First-principles data

According to PBEsol, Si substituting for Co at the coincidence interface of Si-terminated CoSi2(111) with Ta-terminated WC-type TaN(0001) (one antisite in an interface area of 0.86 nm², surface-cell ratio 7:12, relative rotation 10.9°, mismatch accommodated in TaN (-2.2%, -2.2%)) (remark: the same calculation in r2SCAN missed its lab check; an idealized interface, with no sites tried inside the TaN; the conductor would break within itself first) has a Rice–Wang change in the work of separation per antisite atom on the TaN fracture surface (negative if embrittling) of -0.16 eV.
At the r2SCAN level, Al-for-Ru substitution at the CSL interface of RuAl(110) and 3C-SiC(111) (Si-terminated) (one antisite in an interface area of 1.64 nm², surface-cell ratio 13:20, relative rotation 16.1°, mismatch accommodated in SiC (0.8%, -1.3%)) (remark: this method missed its lab check; an idealized interface, with no sites tried inside the SiC; the host has moments that may be an artifact; includes a transfer of charge that parted faces wouldn't have) shows a Rice–Wang change in the work of separation per antisite atom on the SiC fracture surface (negative if embrittling) of -0.09 eV and a change in W_sep per unit area, antisite on the SiC side after fracture of -0.01 J/m2.